DFT results

* Zn2Mg4La (space group P42/mnm, No. 136): DFT (r2SCAN) interband ε2 (0.5 eV) 102, interband ε2 (0.75 eV) 65, interband ε2 (1 eV) 48, interband ε2 (1.25 eV) 44, interband ε2 (1.5 eV) 39, interband ε2 (2 eV) 18
* Rh2MgSrGe2 (space group P4mm, No. 99): DFT (r2SCAN) interband ε2 (0.5 eV) 14, interband ε2 (0.75 eV) 19, interband ε2 (1 eV) 24, interband ε2 (1.25 eV) 22, interband ε2 (1.5 eV) 19, interband ε2 (2 eV) 15
* Ca2Mg (space group P4/mmm): DFT (r2SCAN) interband ε2 (3 eV) 4.2, interband ε2 (5 eV) 2.5
* GaMn2N (space group P63/mmc, No. 194): DFT (r2SCAN) interband ε2 (0.5 eV) 78, interband ε2 (0.75 eV) 45, interband ε2 (1 eV) 33, interband ε2 (1.25 eV) 30, interband ε2 (1.5 eV) 26, interband ε2 (2 eV) 20
* GaMgYCa (space group F-43m, No. 216): DFT (r2SCAN) interband ε2 (3 eV) 11, interband ε2 (5 eV) 4.5
* BiSr (space group C2/m, No. 12): r²SCAN+rVV10 interband ε2 (0.5 eV) 4.9, interband ε2 (0.75 eV) 4.6, interband ε2 (1 eV) 5.9, interband ε2 (1.25 eV) 6.1, interband ε2 (1.5 eV) 5.5, interband ε2 (2 eV) 11
* Ti3ZrN (space group Pm-3m, No. 221): DFT (r2SCAN) interband ε2 (3 eV) 17, interband ε2 (5 eV) 6.6
* RhSc2Ge3 (space group Cm, No. 8): DFT (r2SCAN) interband ε2 (0.5 eV) 83, interband ε2 (0.75 eV) 56, interband ε2 (1 eV) 44, interband ε2 (1.25 eV) 33, interband ε2 (1.5 eV) 28, interband ε2 (2 eV) 23
* Al2Au4Sr (space group I4/mmm, No. 139): DFT (r2SCAN) interband ε2 (0.5 eV) 84, interband ε2 (0.75 eV) 51, interband ε2 (1 eV) 38, interband ε2 (1.25 eV) 29, interband ε2 (1.5 eV) 25, interband ε2 (2 eV) 20
* ordered Ti3Ga0.5Al0.5 (space group P-6m2, No. 187): DFT (r2SCAN) interband ε2 (0.5 eV) 90, interband ε2 (0.75 eV) 61, interband ε2 (1 eV) 46, interband ε2 (1.25 eV) 32, interband ε2 (1.5 eV) 25, interband ε2 (2 eV) 26
* Au4Mg4Ca3 (space group Immm, No. 71): DFT (r2SCAN) interband ε2 (0.5 eV) 101, interband ε2 (0.75 eV) 76, interband ε2 (1 eV) 47, interband ε2 (1.25 eV) 31, interband ε2 (1.5 eV) 22, interband ε2 (2 eV) 9.7
* Ga3Ir2La3 (space group Cmcm, No. 63): DFT (r2SCAN) interband ε2 (0.5 eV) 85, interband ε2 (0.75 eV) 52, interband ε2 (1 eV) 35, interband ε2 (1.25 eV) 25, interband ε2 (1.5 eV) 21, interband ε2 (2 eV) 18
* RhNiCaGe2 (space group I-4m2, No. 119): DFT (r2SCAN) interband ε2 (0.5 eV) 64, interband ε2 (0.75 eV) 33, interband ε2 (1 eV) 26, interband ε2 (1.25 eV) 19, interband ε2 (1.5 eV) 17, interband ε2 (2 eV) 11
* LaBa3B24 (space group P4/mmm, No. 123): DFT (r2SCAN) interband ε2 (0.5 eV) 0.77, interband ε2 (0.75 eV) 13, interband ε2 (1 eV) 4.2, interband ε2 (1.25 eV) 1.4, interband ε2 (1.5 eV) 0.60, interband ε2 (2 eV) 1.3
* Ni4Si (space group I4/m, No. 87): DFT (r2SCAN) interband ε2 (3 eV) 8.9, interband ε2 (5 eV) 6.7
* In2Ag (space group Fm-3m, No. 225): DFT (r2SCAN) interband ε2 (3 eV) 3.6, interband ε2 (5 eV) 2.4
* Y3Mg3IrCuAl (space group P-6): DFT (r2SCAN) interband ε2 (3 eV) 9.8, interband ε2 (5 eV) 6.2
* SnRu6Ti5 (space group Immm, No. 71): DFT (r2SCAN) interband ε2 (3 eV) 28, interband ε2 (5 eV) 13
* ZnZr7 (space group Fm-3m, No. 225): DFT (r2SCAN) interband ε2 (0.5 eV) 108, interband ε2 (0.75 eV) 72, interband ε2 (1 eV) 43, interband ε2 (1.25 eV) 37, interband ε2 (1.5 eV) 31, interband ε2 (2 eV) 14
* Zn2NiLa (space group R3m, No. 160): DFT (r2SCAN) interband ε2 (0.5 eV) 62, interband ε2 (0.75 eV) 62, interband ε2 (1 eV) 39, interband ε2 (1.25 eV) 32, interband ε2 (1.5 eV) 23, interband ε2 (2 eV) 12
* SnAl2Rb2Si (space group P4mm, No. 99): DFT (r2SCAN) interband ε2 (3 eV) 17, interband ε2 (5 eV) 6.6
* Ga2NiEr (space group Cmcm, No. 63): DFT (r2SCAN) interband ε2 (0.5 eV) 44, interband ε2 (0.75 eV) 28, interband ε2 (1 eV) 20, interband ε2 (1.25 eV) 23, interband ε2 (1.5 eV) 26, interband ε2 (2 eV) 23
* Sc2TaAg (space group P4/mmm): DFT (r2SCAN) interband ε2 (3 eV) 10, interband ε2 (5 eV) 7.0
* NiIr5Ga6 (space group P2/m): DFT (r2SCAN) interband ε2 (0.5 eV) 65, interband ε2 (0.75 eV) 41, interband ε2 (1 eV) 28, interband ε2 (1.25 eV) 18, interband ε2 (1.5 eV) 16, interband ε2 (2 eV) 14
* Al3Ga7Ag (space group P3m1, No. 156): DFT (r2SCAN) interband ε2 (3 eV) 12, interband ε2 (5 eV) 2.4
* AlB2 (aluminum diboride) (space group P6/mmm, No. 191): DFT (r2SCAN) interband ε2 (0.5 eV) 2.3, interband ε2 (0.75 eV) 1.9, interband ε2 (1 eV) 1.8, interband ε2 (1.25 eV) 1.7, interband ε2 (1.5 eV) 1.8, interband ε2 (2 eV) 2.4
* AlBa4Sb4 (space group P42/nmc, No. 137): r²SCAN+rVV10 interband ε2 (3 eV) 6.9, interband ε2 (5 eV) 8.3
* Pd3S2 (space group R32, No. 155): DFT (r2SCAN) interband ε2 (0.5 eV) 23, interband ε2 (0.75 eV) 44, interband ε2 (1 eV) 63, interband ε2 (1.25 eV) 36, interband ε2 (1.5 eV) 23, interband ε2 (2 eV) 16
* Zn3AuMg4 (space group R-3m, No. 166): DFT (r2SCAN) interband ε2 (3 eV) 6.9, interband ε2 (5 eV) 2.0
* Hf4O (space group Fdd2, No. 43): DFT (r2SCAN) interband ε2 (3 eV) 15, interband ε2 (5 eV) 7.1
* Ni2Ca3As4 (space group C2/m, No. 12): DFT (r2SCAN) interband ε2 (3 eV) 9.1, interband ε2 (5 eV) 7.6
* Ga4CoCa (space group Pmma, No. 51): DFT (r2SCAN) interband ε2 (0.5 eV) 37, interband ε2 (0.75 eV) 18, interband ε2 (1 eV) 16, interband ε2 (1.25 eV) 22, interband ε2 (1.5 eV) 27, interband ε2 (2 eV) 34